Computed values

Cs4Se2TeS3 (space group Cc), P1 order with 62% unlike pairs by LDA (remark: doubtful: it includes the strain energy of another functional's geometry) => E − E(P1 order, 75% unlike pairs) -4.235 meV/atom